First-principles data

Crystal	Space group	Case	Theory	Remark	Result
Li4TeO5	I4/m	-	DFT (PBEsol)	doubtful	hole eff. mass (directional harmonic avg.) 3.432 m₀
chromium sulfide chloride (CrSCl)	#59	-	TASK	-	hole eff. mass (directional harmonic avg.) 0.525 m₀; largest single-site spin moment (m<sub>max</sub>) 3.030 μ_B
MgHg<sub>2</sub>Zn<sub>3</sub>Te<sub>6</sub>	#25	-	SCAN+rVV10	-	hole eff. mass (directional harmonic avg.) 0.161 m₀
B<sub>7</sub>N<sub>2</sub>P<sub>5</sub>	#119	-	DFT (r2SCAN)	-	hole eff. mass (directional harmonic avg.) 0.306 m₀; median optical transition energy 6.991 eV
Cu<sub>2</sub>TiSe<sub>2</sub>Te	#44	-3% biaxial strain in the (001) plane	SCAN+rVV10	-	hole eff. mass (directional harmonic avg.) 0.544 m₀
strontium titanate (SrTiO<sub>3</sub>)	#38	on the lattice of BaTiO3	DFT (r2SCAN)	-	hole eff. mass (directional harmonic avg.) 1.343 m₀
Ba<sub>2</sub>TiSnO<sub>6</sub>	#123	+1.8% shear strain between [001] and [110]	DFT (PBEsol)	doubtful	hole eff. mass (directional harmonic avg.) 1.098 m₀
C<sub>2</sub>Cl<sub>4</sub>N<sub>3</sub>P	#63	at 1 GPa	r2SCAN+D3(BJ)	-	hole eff. mass (directional harmonic avg.) 1.627 m₀